{"compound": "Sc₂TaC₂ (scandium tantalum carbide)", "space_group": "C2/c", "method": "DFT (r2SCAN)", "average DOS within approximately ±0.2 eV of the Fermi level [states/eV per atom]": 0.357}
{"compound": "Al₅P₄Sb", "space_group": "R3m", "system": "-0.5% equibiaxial strain in (0001)", "method": "DFT (PBEsol)", "average DOS within approximately ±0.2 eV of the Fermi level [states/eV per atom]": 0.069, "total energy per atom referenced to zero strain [meV atom⁻¹]": 0.555, "mean in-plane stress σ_∥ (positive = tensile) [GPa]": -0.784}
{"compound": "Al₂InPAs₂", "space_group": "Immm", "method": "AM05", "average DOS within approximately ±0.2 eV of the Fermi level [states/eV per atom]": 0.364}
{"compound": "Sn", "space_group": "Pm-3n", "method": "rSCAN", "average DOS within approximately ±0.2 eV of the Fermi level [states/eV per atom]": 0.575}
{"compound": "intermetallic VPt₅", "space_group": "Cmmm", "method": "PBEsol+SOC", "average DOS within approximately ±0.2 eV of the Fermi level [states/eV per atom]": 1.128, "highest spin magnetic moment among all atomic sites [Bohr magnetons]": 0.679, "maximum magnitude of the site-projected orbital moment [Bohr magnetons]": 0.039}
{"compound": "intermetallic PdIn₂", "space_group": "P4/mmm", "method": "r2SCAN-L", "average DOS within approximately ±0.2 eV of the Fermi level [states/eV per atom]": 0.381, "Fermi-surface average of v_F [10⁵ m/s]": 9.823}
{"compound": "V₂H (vanadium hydride)", "space_group": "C222", "system": "lattice parameters set to Ta₂H values", "method": "SOGGA", "average DOS within approximately ±0.2 eV of the Fermi level [states/eV per atom]": 0.904, "Fermi-surface average of v_F [10⁵ m/s]": 2.461, "unscreened plasma energy averaged over polarisation directions [eV]": 3.810, "ρ × λ (directional average) [10⁻¹⁶ Ω m²]": 10.13}
{"compound": "SrNi₂Sb₂ (strontium nickel antimonide)", "space_group": "P3̄m1", "method": "DFT (r2SCAN)", "average DOS within approximately ±0.2 eV of the Fermi level [states/eV per atom]": 0.607}
{"compound": "intermetallic SrLaYAg", "space_group": "P4mm", "system": "lattice parameters set to CaLaYAg values", "method": "DFT (LDA)", "average DOS within approximately ±0.2 eV of the Fermi level [states/eV per atom]": 0.980}
{"compound": "La2Si3", "space_group": "Imm2", "method": "HISS+SOC", "average DOS within approximately ±0.2 eV of the Fermi level [states/eV per atom]": 0.279}
{"compound": "intermetallic V₂Tl", "space_group": "I4/mmm", "method": "HISS", "average DOS within approximately ±0.2 eV of the Fermi level [states/eV per atom]": 0.397, "Fermi-surface average of v_F [10⁵ m/s]": 6.190}
{"compound": "In₂Bi₂S₅ (indium bismuth sulfide)", "space_group": "P3̄m1", "method": "r2SCAN+D3(BJ)", "average DOS within approximately ±0.2 eV of the Fermi level [states/eV per atom]": 0.205}
{"compound": "L21 Cu2ZnAl", "space_group": "Fm-3m", "method": "HSEsol", "average DOS within approximately ±0.2 eV of the Fermi level [states/eV per atom]": 0.144}
{"compound": "1T-SiTe₂", "method": "rVV10", "average DOS within approximately ±0.2 eV of the Fermi level [states/eV per atom]": 0.525, "Fermi-surface average of v_F [10⁵ m/s]": 5.035}
{"compound": "NbInO2", "space_group": "R-3m", "system": "on the lattice of VInO2", "method": "PBEsol+SOC", "average DOS within approximately ±0.2 eV of the Fermi level [states/eV per atom]": 0.461}
{"compound": "intermetallic Au₂AgZn", "space_group": "P4/mmm", "system": "under 12 GPa pressure", "method": "MS-B86bl", "average DOS within approximately ±0.2 eV of the Fermi level [states/eV per atom]": 0.277, "Fermi-surface average of v_F [10⁵ m/s]": 10.02}
{"compound": "Bi2N", "space_group": "I41/amd", "method": "DFT (LDA)", "average DOS within approximately ±0.2 eV of the Fermi level [states/eV per atom]": 0.351}
{"compound": "intermetallic ScRhAu₂", "space_group": "P4/mmm", "system": "+1.5% uniaxial strain parallel to [110]", "method": "DFT (r2SCAN)", "average DOS within approximately ±0.2 eV of the Fermi level [states/eV per atom]": 0.139, "total energy per atom referenced to zero strain [meV atom⁻¹]": 0.980, "σ (uniaxial, tension positive) [GPa]": 1.295}
{"compound": "Ir₄N (iridium nitride)", "space_group": "Pm3̄m", "system": "lattice parameters set to Co₄N values", "method": "r2SCAN+SOC", "average DOS within approximately ±0.2 eV of the Fermi level [states/eV per atom]": 0.819}
{"compound": "intermetallic Ru₄Al₃Sn", "space_group": "Pmmm", "method": "DFT (r2SCAN)", "average DOS within approximately ±0.2 eV of the Fermi level [states/eV per atom]": 0.700}
{"compound": "intermetallic PdNiAgIn₂", "space_group": "P3m1", "system": "under 8 GPa pressure", "method": "hybrid DFT (HSE06)", "average DOS within approximately ±0.2 eV of the Fermi level [states/eV per atom]": 0.404}
{"compound": "TaZrMoS₆ (tantalum zirconium molybdenum sulfide)", "space_group": "P3m1", "method": "rVV10", "average DOS within approximately ±0.2 eV of the Fermi level [states/eV per atom]": 0.429, "G_VRH [GPa]": 25.23, "VRH Young's modulus [GPa]": 64.99, "elastic stiffness coefficient c11 [GPa]": 165.2, "elastic stiffness coefficient c12 [GPa]": 62.92, "elastic stiffness coefficient c13 [GPa]": 11.62}
{"compound": "La6As3P", "space_group": "Cm", "method": "BEEF-vdW", "average DOS within approximately ±0.2 eV of the Fermi level [states/eV per atom]": 0.879}
{"compound": "Pt₆AuSb (platinum gold antimonide)", "space_group": "Fm3̄m", "method": "DFT (LDA)", "average DOS within approximately ±0.2 eV of the Fermi level [states/eV per atom]": 0.869}